{"formula": "Sr2Ga2Al", "sg": "C2/m", "xc": "r²SCAN", "zz component of the Al electric-field-gradient tensor in its principal axis system [×10²¹ V/m²]": 1.82, "electric field gradient asymmetry η at the aluminum nucleus": 0.40, "Al quadrupolar coupling constant CQ (absolute value) [MHz]": 6.47, "Al NQR frequency ν_NQR (highest line) [MHz]": 1.88}
{"formula": "glaserite-type Na3Fe(PO4)2", "xc": "r2SCAN+U shifted to the HSE06 gap", "refractive index (589 nm, 10° from c)": 1.71, "refractive index for 589 nm light polarised parallel to the b-axis": 1.74, "589 nm refractive index along an indicatrix axis inclined at 12° to a": 1.75}
{"formula": "FeCo2Ge2", "sg": "Pmma", "xc": "r²SCAN", "nearest-neighbour Co–Ge distance [angstrom]": 2.39, "shortest Fe–Fe distance [angstrom]": 2.49}
{"formula": "CeCoGe2", "sg": "No. 63", "xc": "r²SCAN", "Ce 5d PDOS per atom integrated over occupied states": 2.3, "normalized first moment of the occupied Ce 5d projected density of states about EF [eV]": -2.71, "Ce 4f PDOS per atom integrated over occupied states": 1.1, "normalized first moment of the occupied Ce 4f projected density of states about EF [eV]": -0.43, "Co 3d PDOS per atom integrated over occupied states": 7.9, "normalized first moment of the occupied Co 3d projected density of states about EF [eV]": -1.71}